Calculated properties

RaTl3 [P63/mmc] | r2SCAN | ⟨q_Bader⟩(Ra): 1.27 e | ⟨q_Bader⟩(Tl): -0.42 e
monoclinic TlYCrCl6 [C2] | r²SCAN+U+rVV10 | magnetic moment: 0.44 Bohr magnetons per atom